Simulation summary

We ran r²SCAN on grain boundary diffusion of S along the Σ5 (310)[001] symmetric tilt grain boundary in fcc Cu (remark: this method missed its lab check) and found that its activation enthalpy of diffusion in the [001] direction, including any defect formation enthalpy is 0.69 eV, its activation enthalpy of diffusion in the [1-30] direction, including any defect formation enthalpy is 1.12 eV, its activation energy difference relative to bulk diffusion, along the easiest direction is -0.78 eV and its minimum Qgb plus segregation energy, relative to lattice diffusion is -1.81 eV.

We ran RPBE on H diffusion in Rh (bulk) (remark: the same calculation in r2SCAN missed its lab check) and found that its overall diffusion activation energy (migration plus any defect formation) is 0.37 eV.

When Ru self-diffusion along the coincidence interface of Ru(0001) with Si-terminated 3C-SiC(111) (matched at 4:3 surface cells, rotated by 30°, SiC strained by 1.4% and 1.4%) is calculated with PBEsol (remark: the same calculation in r2SCAN missed its lab check; an idealized interface), the activation enthalpy of diffusion in the [2-1-10] direction, including any defect formation enthalpy is 3.71 eV, the activation enthalpy of diffusion in the [01-10] direction, including any defect formation enthalpy is 3.71 eV and the activation energy difference relative to bulk diffusion, along the easiest direction is -1.85 eV.

We ran PBEsol on Al diffusion along the coincidence interface of Cu(111) with C-terminated 3C-SiC(-1-1-1) (matched at 13:9 surface cells, rotated by 13.9°, SiC strained by -1.4% and -1.4%) (remark: the same calculation in r2SCAN missed its lab check; an idealized interface) and found that its activation enthalpy of diffusion in the [-101] direction, including any defect formation enthalpy is 1.21 eV, its activation enthalpy of diffusion in the [1-21] direction, including any defect formation enthalpy is 1.21 eV, its activation energy difference relative to bulk diffusion, along the easiest direction is -0.77 eV and its minimum Qgb plus segregation energy, relative to lattice diffusion is -1.09 eV.